We ran DFT (PBEsol) on orthorhombic ordered Ba₀.₅Sr₀.₅PF₅ (space group Imm2) (remark: doubtful: it relaxed to a cell whose proportions differ from the given one's by over 8%) and found that its formation enthalpy is -2.9 eV atom⁻¹.